Calculated properties

Compound & Space group & Functional & Formation energy [eV per atom] & measured \\
\hline
NaN$_{4}$H$_{12}$B & #9 & DFT (r2SCAN) & -0.19 & - \\
ZnCo$_{3}$N & #221 & DFT (r2SCAN) & -0.05 & - \\
AlLi$_{2}$NaH$_{6}$ & #146 & DFT (r2SCAN) & -0.30 & - \\
green phase BaHo$_2$CuO$_5$ & - & DFT (r2SCAN) & -3.04 & - \\
Zn$_{2}$IrTi & #11 & DFT (r2SCAN) & -0.50 & - \\
Ni$_{4}$CoBa$_{2}$Ge$_{4}$ & #12 & DFT (r2SCAN) & -0.43 & - \\
MoWVNb & #216 & DFT (r2SCAN) & -0.07 & - \\
Ga$_{6}$Y$_{2}$Ba & #191 & DFT (r2SCAN) & -0.63 & - \\
C16H18O3 & P21 & r2SCAN+rVV10 & -0.18 & - \\
PbC$_{2}$O$_{4}$ & #2 & r2SCAN+rVV10 & -1.32 & formation enthalpy -851.4 kJ/mol (298 K) \\
AuBiF$_{8}$ & #11 & r2SCAN+rVV10 & -1.68 & - \\
Fe$_{2}$HBr$_{6}$ & #2 & r2SCAN+U+rVV10 & -0.54 & - \\
Rh$_{2}$Hf$_{2}$SbAs & #6 & DFT (r2SCAN) & -1.05 & - \\
YAg$_{2}$CsCl$_{6}$ & #146 & r2SCAN+rVV10 & -1.81 & - \\
Fe$_{3}$Ni$_{2}$P$_{6}$TeO$_{24}$ & #146 & r2SCAN+U & -2.03 & - \\
ZnKCs$_{2}$F$_{6}$ & #225 & DFT (r2SCAN) & -2.65 & - \\
Ga$_{2}$RuY$_{6}$ & #189 & DFT (r2SCAN) & -0.44 & - \\
NiLaPoO$_{6}$ & #5 & r2SCAN+U & -1.73 & - \\
In$_{2}$Ag$_{6}$Mg$_{3}$ & #12 & DFT (r2SCAN) & -0.10 & - \\
Rh$_{8}$GeSb$_{2}$ & #71 & DFT (r2SCAN) & -0.27 & - \\
Pt$_{4}$Ni$_{3}$W$_{2}$ & #12 & DFT (r2SCAN) & -0.25 & - \\
CoMgSi & #129 & DFT (r2SCAN) & -0.32 & - \\
Y3PdZn & Fmmm & DFT (r2SCAN) & -0.45 & - \\
Ag$_{6}$V$_{2}$O$_{13}$As$_{2}$ & #15 & DFT (r2SCAN) & -1.28 & - \\